With PBEsol, we obtain for monoclinic HgZn7SeTe7 (Pm, No. 6) (uniaxial strain ∥ [001]: -1%) a calculated band gap E_g of 0.50 eV.
Calculations on MnFe (P4/nmm) (+0.75% biaxial strain in the (001) plane) with MEAM (force field) yield an E_strained − E_unstrained of 0.783 meV per atom and an avg. in-plane stress (+ = tension) of 1.362 GPa.
Calculations on cubic TaAs (F-43m, No. 216) with SevenNet-l3i5 (machine-learned potential) yield a total energy with respect to the I41md structure of 1164 meV per atom.
With HSE06@PBE, we obtain for monoclinic SnGe3O8 (P2, No. 3) a calculated smallest direct gap of 3.373 eV.
Calculations on orthorhombic GdWB4 (Pbam, No. 55) with PBE+U yield a largest atomic spin magnetic moment of 6.860 μB.
Calculations on trigonal Co2RuSi6 (P-3m1, No. 164) with PET-OMat-S (machine-learned potential) (remark: without LO-TO splitting) yield a highest phonon wavenumber at q = 0 (without LO–TO splitting) of 356 cm^-1.
With optB88-vdW, we obtain for a two-dimensional structure of SnPtS2Se2 (+2.4% equibiaxial in-plane strain) an electron affinity (EA) of 5.05 eV.
Calculations on monoclinic Na2Be2O3 (P2_1/c, No. 14) (shear strain of +3.38% between the [001] and [010] directions) with r²SCAN yield a calculated smallest direct gap of 5.167 eV.
Calculations on cubic Li2PtGa (F-43m, No. 216) with LDA yield an electronic density of states near the Fermi level (within about 0.2 eV) of 0.327 states/eV per atom and a ⟨v_F⟩ of 8.918 10⁵ m/s.
Calculations on hexagonal La2O2S (-0.75% equibiaxial strain in (0001)) with rSCAN yield a calculated band gap E_g of 3.35 eV.
With PBE, we obtain for SiIn (P63mc) a density ρ of 4.303 g cm⁻³, an average nearest-neighbor distance of 2.596 Å, an a-axis lattice constant of 4.060 Å, a c-axis lattice parameter of 7.725 Å and a smallest separation between any indium atom and another atom of 2.596 Å.
Calculations on rhombohedral InGaPAs (R3m, No. 160) with SevenNet-0 (machine-learned potential) yield an E_form of -0.27 eV/atom.